First-principles data

cubic diamond (C), Co on a lattice site, charge 0, spin 1/2, about C2v symmetry, nucleus: Co with 4 C at 1.73 to 1.75 Å, part of the defect and with the most spin
functional: r2SCAN on HSE06 geometries
remark: not checked against measurements
e²Qq/h (⁵⁹Co): -156 MHz